[r2SCAN meta-GGA] face-centred cubic Ir(111) / N / face-centred cubic Ir(111) stack with N at 3.5 × 10¹⁴ cm⁻², listed from the bottom up, close-packed rows parallel, the two leads aligned (remark: this method missed its lab check; an idealized interface): W_sep at the weakest cut = 3.47 J/m²
[RPBE] face-centred cubic Rh(111) / B / face-centred cubic Rh(111) stack with B at 12.4 × 10¹⁴ cm⁻², listed from the bottom up, close-packed rows parallel, the two leads twinned (remark: the same calculation in r2SCAN missed its lab check; an idealized interface): W_sep at the weakest cut = 3.25 J/m²
[DFT (PBEsol)] bcc Mo(110) / 7.1 Cl atoms per nm² / bcc W(110) junction, listed from the bottom up, strained by up to 0.3%, close-packed rows parallel (remark: the same calculation in r2SCAN missed its lab check; an idealized interface; a lower structure may exist): W_sep at the weakest cut = 1.90 J/m²
[r2SCAN meta-GGA] Σ61 (954)[-111] symmetric tilt grain boundary in fcc Cu (remark: not checked against measurements; a lower structure may exist): work of separation (W_sep) = 2.77 J/m²
[HSE06 hybrid DFT] Σ13 (510)[001] symmetric tilt grain boundary in diamond-cubic Ge (remark: not checked against measurements; may depend on the cell's size): work of separation (W_sep) = 1.72 J/m²
[RPBE] bcc Mo(110)/O/bcc Mo(110) junction with 3.6 O atoms per nm², listed from the bottom up, close-packed rows parallel (remark: the same calculation in r2SCAN missed its lab check; an idealized interface): W_sep at the weakest cut = 3.79 J/m²
[r2SCAN meta-GGA] asymmetric Σ3 [1-10] tilt boundary with (552) and (112) boundary planes in NiAl with the CsCl structure (remark: not checked against measurements; a lower structure may exist; the cut leaves faces that lie above the crystal's plain ones): work of separation (W_sep) = 3.75 J/m²
[DFT (PBEsol)] the (50-52) twin boundary in WC-type MoP (remark: not checked against measurements; a lower structure may exist; the cut leaves faces that lie above the crystal's plain ones; may depend on the cell's size): work of separation (W_sep) = 3.78 J/m²
[r2SCAN meta-GGA] Σ43 (335)[1-10] symmetric tilt grain boundary in rock-salt MgO (remark: not checked against measurements): work of separation (W_sep) = 2.66 J/m²
[DFT (PBEsol)] Σ21 (111) twist grain boundary in fcc Al (remark: not checked against measurements): work of separation (W_sep) = 1.67 J/m²
[r2SCAN meta-GGA] the Σ31 (651)[-111] symmetric tilt grain boundary in CsCl-type IrAl (remark: not checked against measurements): work of separation (W_sep) = 3.10 J/m²
[DFT (PBEsol)] Σ51 (117)[1-10] symmetric tilt grain boundary in diamond-cubic Si (remark: not checked against measurements; may depend on the cell's size): work of separation (W_sep) = 2.23 J/m²
[DFT (PBEsol)] Σ21 (4-21)[11-2] symmetric tilt grain boundary in diamond-cubic C (remark: not checked against measurements): work of separation (W_sep) = 6.18 J/m²
[RPBE] the Σ11 (113)[1-10] symmetric tilt grain boundary in L12 Al3Sc (remark: not checked against measurements): work of separation (W_sep) = 2.17 J/m²
[DFT (PBEsol)] RuSi(110)/O/RuSi(110) sandwich (CsCl-type RuSi, 3.3 O atoms per nm²), listed from the bottom up, close-packed rows parallel (remark: the same calculation in r2SCAN missed its lab check; an idealized interface; the parted faces rebuild; a lower structure may exist): W_sep at the weakest cut = 3.56 J/m²
[DFT (PBEsol)] Σ3 (112)[1-10] symmetric tilt grain boundary in rock-salt TiN (remark: not checked against measurements): work of separation (W_sep) = 3.48 J/m²
[HSE06 hybrid DFT] the (011) twin boundary in monoclinic HfO2 (remark: not checked against measurements; the cut leaves faces that lie above the crystal's plain ones; may depend on the cell's size): work of separation (W_sep) = 2.75 J/m²
[r2SCAN meta-GGA] bcc W(110)/N/bcc W(110) junction with 12.3 N atoms per nm², listed from the bottom up, close-packed rows parallel (remark: this method missed its lab check; an idealized interface): W_sep at the weakest cut = 3.27 J/m²
[RPBE] Σ33(225)[1-10] symmetric tilt GB in bcc Ta (remark: not checked against measurements; may depend on the cell's size): work of separation (W_sep) = 4.18 J/m²
[DFT (PBEsol)] Si-terminated fluorite NiSi₂(111) joined to a like-terminated fluorite NiSi₂(111) slab through 3.2 × 10¹⁴ atoms cm⁻² of oxygen, listed from the bottom up, close-packed rows parallel, the two leads twinned (remark: the same calculation in r2SCAN missed its lab check; an idealized interface; the parted faces rebuild): W_sep at the weakest cut = 1.80 J/m²
[RPBE] Σ19 (331)[1-10] STGB in fcc Ag (remark: not checked against measurements): work of separation (W_sep) = 0.91 J/m²
[RPBE] asymmetric Σ3 [1-10] tilt boundary in NaCl-type HfN with (110) of one grain facing (114) of the other (remark: not checked against measurements; a lower structure may exist; the cut leaves faces that lie above the crystal's plain ones): work of separation (W_sep) = 3.37 J/m²
[DFT (PBEsol)] Σ53 (6-41)[11-2] symmetric tilt grain boundary in CsCl-type RhAl (remark: not checked against measurements): work of separation (W_sep) = 3.01 J/m²
[r2SCAN meta-GGA] [1-100]-tilt (11-26) symmetric grain boundary in hexagonal close-packed osmium (remark: not checked against measurements): work of separation (W_sep) = 5.64 J/m²